{"formula": "rhombohedral InLaBa3Se6", "sg": "R-3c, No. 167", "case": "at T = 300 K", "xc": "r2SCAN+rVV10", "upper cut-off frequency enclosing 50% of the integrated spectral thermal conductivity κ(ω) [cm⁻¹]": 36, "upper cut-off frequency enclosing 90% of the integrated spectral thermal conductivity κ(ω) [cm⁻¹]": 107}
{"formula": "orthorhombic TiSi", "sg": "Cmcm, No. 63", "measured": "TiSi (Pnma): resistivity 63 μΩ cm (298 K)", "xc": "r2SCAN", "electrical resistivity at 300 K [μΩ-cm]": 17.0}
{"formula": "tetragonal MnZnCu2Te4", "sg": "I-42m, No. 121", "xc": "r2SCAN+rVV10", "root-mean-square displacement of Cu along one axis at 0 K [Å]": 0.053, "root-mean-square displacement of Zn along one axis at 0 K [Å]": 0.053, "root-mean-square displacement of Mn along one axis at 0 K [Å]": 0.052, "root-mean-square displacement of Te along one axis at 0 K [Å]": 0.043}
{"formula": "zircon VScO4", "xc": "r2SCAN", "mean energy of the longitudinal polar phonons [meV]": 72}
{"formula": "tetragonal GaIn5F8", "sg": "I-4, No. 82", "case": "hole transport", "xc": "r2SCAN + spin-orbit coupling", "600 K Seebeck coefficient when doped to 1e+18 carriers per cubic centimeter [μV/K]": 817, "600 K Seebeck coefficient when doped to 1e+19 carriers per cubic centimeter [μV/K]": 618, "600 K Seebeck coefficient when doped to 1e+20 carriers per cubic centimeter [μV/K]": 420, "600 K Seebeck coefficient when doped to 1e+21 carriers per cubic centimeter [μV/K]": 222}
{"formula": "PbYCuS3", "sg": "Pnma", "case": "at 300 K", "xc": "r2SCAN", "lattice thermal conductivity κ_L [W/(m K)]": 0.69, "phonon thermal conductivity of the isotopically pure crystal [W/(m K)]": 0.70, "lattice thermal conductivity of a polycrystal with 100 nm grains [W/(m K)]": 0.66, "lattice thermal diffusivity (D_lat) [mm²/s]": 0.39, "C_V [MJ/(m³ K)]": 1.79, "heat-capacity-weighted mean anharmonic linewidth relative to frequency (%)": 7.0}
{"formula": "Sr2Cu2O5", "sg": "Pbam", "xc": "r2SCAN", "root-mean-square displacement of Sr along one axis at 0 K [Å]": 0.039, "root-mean-square displacement of Cu along one axis at 0 K [Å]": 0.037, "root-mean-square displacement of O along one axis at 0 K [Å]": 0.061}
{"formula": "orthorhombic Mg2SrO3", "sg": "Immm, No. 71", "case": "mobile electrons", "xc": "HSE06 + spin-orbit coupling", "300 K Seebeck coefficient when doped to 1e+18 carriers per cubic centimeter [μV/K]": -377, "300 K Seebeck coefficient when doped to 1e+19 carriers per cubic centimeter [μV/K]": -189, "300 K Seebeck coefficient when doped to 1e+20 carriers per cubic centimeter [μV/K]": -57}
{"formula": "orthorhombic MnNdO3", "case": "at T = 600 K", "xc": "r2SCAN+U", "upper cut-off frequency enclosing 50% of the integrated spectral thermal conductivity κ(ω) [cm⁻¹]": 69, "upper cut-off frequency enclosing 90% of the integrated spectral thermal conductivity κ(ω) [cm⁻¹]": 372}
{"formula": "orthorhombic SrB2H8", "sg": "Pbcn, No. 60", "xc": "r2SCAN", "ε_∞": 2.60, "refraction index": 1.61, "n_max − n_min": 0.043, "optical reflectivity at photon energies below E_g": 0.055, "optical polarizability [Å³ per formula unit]": 9.24, "max. polar LO freq. [cm⁻¹]": 2450}
{"formula": "tetragonal AgHf", "sg": "P4/nmm, No. 129", "xc": "r2SCAN", "ω_p (E ∥ a) [eV]": 4.7, "c-axis plasma frequency [eV]": 3.8}
{"formula": "cubic Ga8As7N", "sg": "F-43m, No. 216", "case": "mobile electrons", "xc": "HSE06 + spin-orbit coupling", "900 K Seebeck coefficient when doped to 1e+18 carriers per cubic centimeter [μV/K]": 2, "900 K Seebeck coefficient when doped to 1e+19 carriers per cubic centimeter [μV/K]": -7, "900 K Seebeck coefficient when doped to 1e+20 carriers per cubic centimeter [μV/K]": -65}
{"formula": "tetragonal Ga6IrSr", "sg": "P4/mmm, No. 123", "xc": "r2SCAN", "ω_p (E ∥ a) [eV]": 5.7, "c-axis plasma frequency [eV]": 4.1}
{"formula": "orthorhombic AuLi3S2", "sg": "Ibam, No. 72", "xc": "r2SCAN", "ε_∞": 5.04, "vibrational part of the static dielectric constant": 4.10, "refraction index": 2.25, "n_max − n_min": 0.068, "optical reflectivity at photon energies below E_g": 0.147, "optical polarizability [Å³ per formula unit]": 14.1}
{"formula": "monoclinic SnMnGeO5", "sg": "C2/c, No. 15", "xc": "r2SCAN+U", "remark": "has imaginary modes", "lowest phonon frequency ω_min (imaginary shown as negative) [cm⁻¹]": -86, "highest phonon frequency ω_max [cm⁻¹]": 858, "highest LO phonon frequency at Γ [cm⁻¹]": 845}
{"formula": "triclinic GaInZnTe2Se2", "sg": "P1, No. 1", "xc": "r2SCAN+rVV10 and r2SCAN", "remark": "signs depend on the cell's orientation", "piezoelectric strain constant d31 [pC/N]": -1.7, "piezoelectric strain constant d32 [pC/N]": 1.6, "piezoelectric strain constant d33 [pC/N]": 0.0, "piezoelectric strain constant d34 [pC/N]": 0.7, "piezoelectric strain constant d35 [pC/N]": -1.3, "piezoelectric strain constant d36 [pC/N]": 6.5}
{"formula": "orthorhombic WCa2BaN4", "sg": "Pmn21, No. 31", "xc": "r2SCAN", "remark": "signs depend on the cell's orientation", "r33 [pm/V]": 4.09, "r51 [pm/V]": -1.89, "r42 [pm/V]": -1.87, "r13 [pm/V]": -1.86, "r23 [pm/V]": -1.68}
{"formula": "Ti3Pt4Bi2Sb2", "sg": "I-42m", "case": "at 600 K", "xc": "r2SCAN", "percentage ratio of third-order to harmonic forces under classical thermal sampling": 22, "4ph percentage of the scattering rate of heat-carrying modes": 8, "wave-like tunneling share of κ_L in percent": 2}
{"formula": "K2Zn3O4", "sg": "C2/c", "xc": "r2SCAN", "static relative permittivity": 9.7}
{"formula": "monoclinic SnN2S2", "sg": "C2/m, No. 12", "case": "hole transport", "xc": "HSE06 + spin-orbit coupling", "600 K Seebeck coefficient when doped to 1e+18 carriers per cubic centimeter [μV/K]": 755, "600 K Seebeck coefficient when doped to 1e+19 carriers per cubic centimeter [μV/K]": 556, "600 K Seebeck coefficient when doped to 1e+20 carriers per cubic centimeter [μV/K]": 358, "600 K Seebeck coefficient when doped to 1e+21 carriers per cubic centimeter [μV/K]": 162}
{"formula": "orthorhombic AgLaBaTe2S", "sg": "Cmcm, No. 63", "xc": "HSE06 + spin-orbit coupling", "Seebeck coefficient at zero doping and T = 900 K [μV/K]": -99}
{"formula": "MgSbF5", "sg": "P21/c", "case": "at 300 K", "xc": "r2SCAN", "wavenumber below which modes carry 50% of the heat in a polycrystal with 100 nm grains [cm⁻¹]": 55, "wavenumber below which modes carry 90% of the heat in a polycrystal with 100 nm grains [cm⁻¹]": 239}
{"formula": "orthorhombic HfCa2O4", "sg": "Pbam, No. 55", "xc": "r2SCAN", "Ca a-axis RMS displacement at 298 K [Å]": 0.068, "u_rms(Ca) along b at 298 K [Å]": 0.084, "square root of the c-axis mean-square displacement (MSD) of Ca at 298 K [Å]": 0.067, "Hf a-axis RMS displacement at 298 K [Å]": 0.065, "u_rms(Hf) along b at 298 K [Å]": 0.059, "square root of the c-axis mean-square displacement (MSD) of Hf at 298 K [Å]": 0.055}
{"formula": "monoclinic VTa3O8", "sg": "Cm, No. 8", "xc": "r2SCAN+U", "remark": "has imaginary modes; without LO-TO splitting", "top zone-centre optical mode [cm⁻¹]": 891}